r2SCAN gives an O atom (bonded to 3 In and 1 Zn; 3.43 Å from the defect) at interstitial H (charge +1; as a hydroxyl; nearest metals In at 2.5 Å, In at 2.7 Å, Ga at 2.7 Å, In at 2.8 Å and In at 2.9 Å) in amorphous In-Ga-Zn oxide (In:Ga:Zn = 10:1:1) (remark: not checked against measurements; a learned potential made the glass; includes a lasting rearrangement of the glass; without the cell's charged background, about 0.2 eV higher per unit of positive charge; with the core hole its sign may differ) an O 1s binding energy shift in the initial-state approximation, relative to the O mean in the pristine film of 0.41 eV and a defect-induced initial-state shift in the O 1s binding energy of the same atom of 0.10 eV.
LAK on r2SCAN geometries predicts that an In atom (neighbours O at 2.07, 2.08, 2.13, 2.17 and 2.23 Å; nearest metal In at 3.24 Å; 4.49 Å from the defect) at an O vacancy (charge +1; the missing O was bonded to 2 In and 1 Ga; nearest metals Ga at 1.8 Å, In at 2.3 Å, In at 2.4 Å, Ga at 3.2 Å and In at 3.4 Å) in a-InGaZnO4 at a low density of 5.24 g/cm³ (remark: not checked against measurements; a learned potential made the glass; the isotropic part lacks core polarization; this form is never the stable one in HSE06) has a ¹¹⁵In isotropic hyperfine coupling constant of 65.3 MHz, a smallest-magnitude principal value of the ¹¹⁵In hyperfine tensor of 63.8 MHz, a ¹¹⁵In hyperfine coupling tensor principal component (intermediate in magnitude) of 63.9 MHz and a ¹¹⁵In A-tensor principal value (largest by absolute value) of 68.3 MHz.
DLPNO-CCSD(T)/CBS//B3LYP-D4 plus ωB97M-V/SMD solvation with no outer waters predicts that [TiO(H2O)5]²⁺ + C2H4O2 ⇌ [TiO(C2H4O2)(H2O)4]²⁺ + H2O in water (ligand, in any protonation state: acetate) (remark: not checked against measurements, and ωB97M-V/SMD's mean absolute error on binding constants is 8.1 log units) has a log Keq at 25 °C of -3.5.
transition-state theory on ωB97M(2)//PBE0-D3(BJ) predicts that the gas-phase reaction Nb(NEtMe)5 + NH3 → Nb(NH2)(NEtMe)4 + HNEtMe (remark: not checked against measurements; the barrier from the reactants' complex may be much higher) has a log10 k_eff (s⁻¹) per molecule at 100 Pa co-reactant pressure and 200 °C of -2.1, a log10 k_eff (s⁻¹) per molecule at 100 Pa co-reactant pressure and 300 °C of -1.4 and a log10 k_eff (s⁻¹) per molecule at 100 Pa co-reactant pressure and 400 °C of -0.9.
r2SCAN + a Boltzmann size-effect model gives Ni5Ga3 in Cmmm ((110) top surface, current in that plane and perpendicular to [001], single crystal with fully diffuse surfaces, with the a axis shorter than b) (remark: not checked against measurements; its bulk resistivity comes from a calculation that missed its lab check) a 295 K resistivity of a square nanowire, 5 nm × 5 nm cross-section of 38.9 uOhm cm, a 295 K resistivity of a square nanowire, 10 nm × 10 nm cross-section of 26.4 uOhm cm and a 295 K resistivity of a square nanowire, 20 nm × 20 nm cross-section of 20.1 uOhm cm.
r2SCAN ΔSCF on r2SCAN+rVV10 geometries gives a C atom (in a molecule with no bond to the surface; bonded to N and 2 C; C-N 1.36 Å, C-C 1.39 to 1.41 Å) of intact adsorbed benzotriazole on amorphous SiO2 with 4.1 Si-CH3 per nm² (coverage 0.69 per nm²) (remark: not checked against measurements; one small patch, and a learned potential made the glass) a core-level C 1s binding-energy shift (relative to C bonded to N and 2 C in gaseous benzotriazole, 1.36, 1.39 and 1.41 Å from its heavy neighbours) of -1.32 eV, an initial-state part of the C 1s shift (relative to C bonded to N and 2 C in gaseous benzotriazole, 1.36, 1.39 and 1.41 Å from its heavy neighbours) of -0.43 eV and a final-state (screening) part of the C 1s shift (relative to C bonded to N and 2 C in gaseous benzotriazole, 1.36, 1.39 and 1.41 Å from its heavy neighbours) of -0.89 eV.
r2SCAN on r2SCAN+rVV10 geometries gives a surface O atom (bonded to 3 Zr, and to Hf of the adsorbate; 0.5 Å below the adsorbate-free surface's top heavy atom; one of 2 alike) beside the adsorbed product of the step Hf(NMe2)4 → Hf(NMe2)3* + NMe2* on bare monoclinic ZrO2(-111) (coverage 0.75 per nm²) (remark: the product may have lower forms) a net Bader charge of the oxygen atom in the ground state of -1.37 e, a Bader charge of O with the core hole (hole charge included) of -0.84 e and a range of initial-state O 1s core-level shifts among like atoms (max − min) of 0.13 eV.
r2SCAN+rVV10 gives a shorted capacitor of polar (Pca21) Hf0.5Zr0.5O2 (001) on Ti-ended TiN(111) and under W(110) (8 cation planes thick, ordered alloy, rock-salt TiN and bcc W strained to fit the film, abrupt single-domain model, polarization counted from cubic fluorite, polarized toward the top interface, planes counted from the interface that the polarization points away from) (remark: not checked against measurements) a mean Bader charge per cation in cation plane 7 of 2.66 e and a mean Bader charge per cation in cation plane 8 of 2.27 e.
transition-state theory on HSE06-D3(BJ)//r2SCAN+rVV10 predicts that the reaction Mo(CO)6 → Mo(CO)5* + CO at a full inhibitor layer of butyl(dimethylamino)dimethylsilane (bound by SiMe2(nBu)(NMe2) + H* → SiC6H15* + C2H7N; 2.7 per nm²), less one molecule per cell, on amorphous Al2O3 surface with an OH density of 7.2 nm⁻² (at a gas pressure of 10 Pa, in a 1.11 nm² simulation cell) (remark: not checked against measurements; one patch of a glass that a learned potential made; the reference layer relaxed to a lower form; the slab has a lower form; with estimated vibrations) has an Arrhenius activation energy at 250 °C, relative to the adsorbed state of 1.80 eV, a log k (base 10, k in s⁻¹) for the surface reaction from the adsorbed state at 250 °C of -5.0, a log10 kr (reverse reaction, kr in s⁻¹) at 250 °C of 3.0 and a log10 of the fraction of impinging molecules that react at 250 °C of -17.3.
r2SCAN+rVV10 gives the reaction [O]* + MoCl5 → Cl* + [O]MoCl4* at a full inhibitor layer of pivalic acid (bound by tBuCOOH → C5H9O* + O* + ½ H2; 2.6 per nm²) on clean molybdenum (110) surface (supercell area of 1.54 nm²) (remark: not checked against measurements; from a constrained structure, not a true saddle; the top may be a constrained point on the way into the layer) a saddle-point energy relative to the isolated reactants of -0.94 eV.
PBE0-D3(BJ)//ωB97X-D3(BJ) gives the electron-induced loss of a singly charged bromine cation from gas-phase AlCl2Br leaving neutral AlCl2 and 2 free electrons (remark: not checked against measurements) a thermodynamic threshold energy at 0 K of 15.89 eV.
r2SCAN+rVV10 predicts that a wurtzite-phase Al0.67Sc0.33N (0001) layer between two grounded Si-terminated NiSi2 (111) contacts (8 cation planes thick, ordered alloy with zigzag chains of the rarer cation, fluorite-type NiSi2 strained to fit the film, abrupt single-domain model, polarized from bottom to top, with one N vacancy in the outermost layer at the bottom interface, one per 83 Å², neutral cell, planes counted from the interface that the polarization points away from) (remark: not checked against measurements) has a shift of the local bands in cation layer 1 caused by the defect, measured from the Fermi energy of -0.05 eV, a shift of the local bands in cation layer 2 caused by the defect, measured from the Fermi energy of 0.07 eV, a shift of the local bands in cation layer 3 caused by the defect, measured from the Fermi energy of 0.06 eV, a shift of the local bands in cation layer 4 caused by the defect, measured from the Fermi energy of 0.04 eV, a shift of the local bands in cation layer 5 caused by the defect, measured from the Fermi energy of 0.03 eV and a shift of the local bands in cation layer 6 caused by the defect, measured from the Fermi energy of 0.03 eV.
optB88-vdW//rev-vdW-DF2 predicts that Sc7Cl10 in No. 12 (remark: has imaginary modes; open d shells are described poorly without a U; only collinear orders in a small cell were searched) has a net moment m per formula unit of 0.10 μ_B and a largest atom-resolved magnetic moment of 0.10 μ_B.
PBEsol ΔSCF on r2SCAN+rVV10 geometries gives a Cl atom (in BCl2; bonded to B; one of 2 alike) of the adsorbed product of the step Si-H* + BCl3 → Si-BCl2* + HCl on H–Si(100)(2×1) with one Si–H bond per dimer atom (coverage 0.85 × 10¹⁴ cm⁻²) (remark: not checked against measurements; the product may have lower forms) a Cl 2p3/2 XPS chemical shift referenced to the Cl atom bonded to B in the free BCl3 molecule of -2.22 eV.
DD-PBE0 predicts that the Cl_O defect in a-In-Ga-Zn-O with a cation ratio of In:Ga:Zn = 1:4:1 (oxygen site, original nearest neighbors: Ga 1.91 Å, Zn 1.92 Å, In 2.44 Å) (remark: a learned potential made the glass; not checked against measurements; one site in one model; includes a lasting rearrangement of the glass) has a (-/+) level's depth below the conduction band minimum of -0.62 eV.
optB88-vdW//rev-vdW-DF2 predicts that the reaction Al(CH3)2Cl* + IrCl(CO)3* → Al(CH3)2Cl2* + Ir(CO)3* on Al/Ir-terminated IrAl(110) (remark: this method puts whole depositions too far uphill) has an energy of reaction with all species adsorbed separately of -0.01 eV.
ωB97M-V/SMD//B3LYP-D4 predicts that Si-Cl scission by HF2⁻ (aq., SiH(SiH3)2-Cl cluster for post-halogen-etch Si) (3 additional explicit water molecules, 1 M etchant, associative mechanism) (remark: this method missed its lab check; the change with temperature is unreliable; rough, as its top isn't a saddle) has an activation free energy at 80 °C (largest rise from the reactants or any earlier minimum) of 37.0 kJ mol⁻¹ and a decadic logarithm of the Eyring–Polanyi rate per bond in s⁻¹ at 80 °C with etchant at 1 mol dm⁻³ of 7.4.
a collision-limit estimate on PBE0-D3(BJ) predicts that the gas-phase reaction W(CO)4 → W(CO)3 + CO (remark: not checked against measurements) has a maximum possible log10 k∞ at 200 °C, k∞ in s⁻¹ of -4.1, a maximum possible log10 k∞ at 300 °C, k∞ in s⁻¹ of -0.3 and a maximum possible log10 k∞ at 400 °C, k∞ in s⁻¹ of 2.4.
PBEsol ΔSCF on r2SCAN+rVV10 geometries predicts that a Hf atom (in C10H10ClHf; bonded to 10 C and Cl, and to 3 Ru of the surface) of reacted HfCp2Cl2 (split into C10H10ClHf (on Ru) and Cl (on Ru)) on adsorbate-free Ru(0001) (coverage 0.99 × 10¹⁴ cm⁻²) (remark: its lab check passed, but had no case like this; its calibration, in a metal, may not carry over; other products may be lower; less sure for a transition metal in a compound) has a binding energy of the Hf 4f7/2 photoemission line (zero at the Fermi level, calibrated using one measured line) of 15.48 eV.
ωB97M-V//ωB97X-D3(BJ) gives gaseous WI3 (name: tungsten triiodide) (remark: not checked against measurements) a vertical IE of 7.89 eV and an adiabatic electron affinity of 2.49 eV.
B2GP-PLYP-D3(BJ)//ωB97X-D3(BJ) predicts that the gas-phase dissociative electron attachment e⁻ + RuH(PF3)2 → Ru(PF3)2 + H⁻ (remark: not checked against measurements; a ground state's spin is unsure) has a thermodynamic threshold energy at 0 K of 2.31 eV.
HSE06 (relaxed in HSE06) gives the F_O defect in a-In-Ga-Zn-O with a cation ratio of In:Ga:Zn = 2:3:1 (original O-site coordination: 1 Ga + 2 In at 1.87, 2.12 and 2.14 Å, respectively) (remark: a learned potential made the glass; not checked against measurements; one site in one model) an energy change on filling the oxygen vacancy from ½F2 (charge 0 before and +1 after, Fermi level at the conduction band edge, negative if favourable) of -4.07 eV and an energy change on filling the oxygen vacancy from ½F2 (charge +2 before and +1 after, Fermi level at the conduction band edge, negative if favourable) of -4.39 eV.
r2SCAN+rVV10 gives lone Ru atom on a substrate-free pristine InSe single layer (at its adsorption site) a QTAIM charge of Ru of 0.39 e and a nearest-neighbour Ru–Se distance of 2.61 Å.
r2SCAN+rVV10 predicts that Ta,N-codoped t-Hf0.5Zr0.5O2 (P42/nmc) with 6.25% Ta on the cation sublattice and 3.12% N on the anion sublattice (fully relaxed, single Hf15Zr15Ta2O62N2 SQS) (remark: this method missed its lab check; the cell is held, and may deform if free; functionals disagree widely) has an average low-frequency dielectric constant at constant strain of 56.5, a smallest principal static relative permittivity, strain-clamped of 18.6, an intermediate principal clamped static permittivity ε^S of 68.2 and a maximum principal value of the clamped static dielectric tensor (constant strain) of 82.7.
r2SCAN-D4/SMD//B3LYP-D4 predicts that the aqueous cleavage of the Ga-O bond of Ga(OH)2(H2O)-OIn(OH)2(H2O) (a cluster model of an oxide of In, Ga, Zn or Sn, such as IGZO or ITO) by oxalic acid (3 further explicit waters, etchant at 1 mol/L, a path on which the metal first binds the new group) (remark: this method missed its lab check; includes the metal's uptake of water; the metal may hold too few waters; forms with a further bridge, which can be much lower, were left out) has a Gibbs energy change ΔG for forming the prereaction complex from the separated reactants at 25 °C of -20.3 kJ mol⁻¹, a G(TS1) − G(separated reactants) for Ga–O formation at 25 °C of 22.4 kJ mol⁻¹, a relative free energy ΔG of IM1 at 25 °C (bond still intact, new ligand other than water at the metal centre, separated reactants taken as zero) of -61.8 kJ mol⁻¹, a G(TS2, 2 H transfers) − G(separated reactants) at 25 °C of -38.3 kJ mol⁻¹, a G_rel of intermediate 2 after coordination of a new non-water ligand to the metal and before bond cleavage (25 °C, reference: separated reactants) of -29.7 kJ mol⁻¹ and a G(TS3, Ga-O breaking) − ΣG(isolated reactants) at 25 °C of -15.7 kJ mol⁻¹.
ωB97X-D3(BJ) predicts that gaseous RhOBr2⁻ (triplet, anion of: dibromooxorhodium) has a Rh-O internuclear distance of 1.676 Å, a Rh–Br interatomic distance (central atom to ligand) of 2.456 Å, a bromine–rhodium–bromine angle of 146 degrees and an angle subtended at Rh by Br and O of 107 degrees.
PBE0-D3(BJ) on r2SCAN+rVV10 geometries gives the reaction Si-O + HF → Si-F + H-O of one molecule with one Si-O bond in amorphous SiOCN network in which 11% of the atoms are hydrogen (simulation cell Si40O40N18C10H14) (mean of representative bonds, n = 3) (remark: the same calculation in r2SCAN+rVV10 missed its lab check on reaction energies; the glass is a bond-switching model; at some sites the attacked bond doesn't fully break) a net reaction energy E_rxn (reference: molecule in vacuum and empty glass matrix, negative values favorable) of 0.57 eV.
r2SCAN predicts that a Ga atom (bonded to 4 O; 2.81 Å from the defect) at an O vacancy holding one H (charge -1; as H on metal; the missing O was bonded to 2 In and 1 Zn; nearest metals In at 2.0 Å, Zn at 2.3 Å, In at 2.5 Å, Ga at 2.8 Å and Ga at 3.4 Å) in amorphous multicomponent oxide with In, Ga and Zn cations in a mole ratio of 3:2:1 (remark: not checked against measurements; a learned potential made the glass; it may ionize in a larger cell; metals trap two of the electrons, and in HSE06 such forms are almost never as stable as charge +1; without the cell's charged background, about 0.2 eV higher per unit of positive charge; with the core hole its sign may differ) has a Ga 1s binding energy shift in the initial-state approximation, relative to the Ga mean in the pristine film of 0.29 eV and a defect-induced initial-state shift in the Ga 1s binding energy of the same atom of 0.13 eV.
RPBE//rev-vdW-DF2 predicts that adsorbed PtF3 on the Si-terminated (011) facet of PtSi (axes chosen so that b < a < c) (remark: the same calculation in rev-vdW-DF2 missed its lab check on binding energies; some starts fell apart, so it may be short-lived) has a harmonic free energy of adsorption at 10 Pa and 200 °C of -2.95 eV, a harmonic free energy of adsorption at 10 Pa and 300 °C of -2.68 eV and a harmonic free energy of adsorption at 10 Pa and 400 °C of -2.40 eV.
transition-state theory on HSE06-D3(BJ)//r2SCAN+rVV10 predicts that the reaction O-H* + Hf(MeCp)2Me(OMe) → O-Hf(MeCp)2Me* + MeOH (Hf(MeCp)2Me(OMe) = methoxo(methyl)bis(methylcyclopentadienyl)hafnium) at a full inhibitor layer of aniline (bound by aniline + OH* → C6H6N* + H2O; 4.2 per nm²), less one molecule per cell, on amorphous HfO2 with 6.7 OH per nm² (1.19 nm² cell, gas at 10 Pa) (remark: not checked against measurements; a surface atom is drawn up, over an unknown barrier; one patch of a glass that a learned potential made; with estimated vibrations) has an Ea,des of the gaseous product at 250 °C (Arrhenius) of 0.30 eV and a 250 °C desorption rate constant of the gaseous product, as log10(k/s⁻¹) of 12.8.
B3LYP-D4/C-PCM predicts that the first transition state in the aqueous cleavage of the Si-Si bond of Si(SiH3)2(OH)-SiH3 (a cluster model of silicon) by HF (1 further explicit water, etchant at 1 mol/L, associative path; at this point: Si-F forms and H transfer) has a length of the Si–Si bond to the leaving group of 2.339 Å, a magnitude of the imaginary frequency ν‡ of 202 cm^-1, a length of the forming Si–F bond of 2.235 Å and an angle of the bond being formed to the leaving-group bond of 79 degrees.
r2SCAN-D4//PBE0-D3(BJ) predicts that the gas-phase reaction PMe3 + NH3 → PMe2(NH2) + CH4 (remark: not checked against measurements; the barrier from the reactants' complex may be much higher) has a one-step activation enthalpy at 298 K relative to the separated reactants of 271.5 kJ mol⁻¹.